At the VASP (PBE) level, CoSi2 on Si, type A, 1/3 B in plane 1, doped to 2 × 10²⁰ cm⁻³ shows an E$_F$ depth into the slab bands of 0.00 eV, a decimal logarithm of the specific contact resistivity ρ$_c$ on the n-doped semiconductor of -8.95 Ω cm² and a log₁₀ ρ$_c$ (p-type) of -8.60 Ω cm².